Simulation summary

At the harmonic transition-state theory on optB88-vdW//rev-vdW-DF2 level, the reaction Rh(C2H4)2(acac)* → Rh(C2H4)(acac)* + C2H4* on Rh(211) precovered with 5.6 CH3 per nm² (1.78 nm² cell, acac: acetylacetonate) (remark: the same calculation in rev-vdW-DF2 missed its lab check on clean surfaces' barriers; DFT didn't follow the whole path; may be too fast, as any rise to the separated fragments isn't counted) shows a base-10 logarithm of the forward reaction rate constant in s⁻¹ at 200 °C of 9.8, a base-10 logarithm of the forward reaction rate constant in s⁻¹ at 300 °C of 10.4, a base-10 logarithm of the forward reaction rate constant in s⁻¹ at 400 °C of 10.8 and a log₁₀ of the reaction probability per gas-surface collision at 300 °C, without blocking by the layer of -0.9.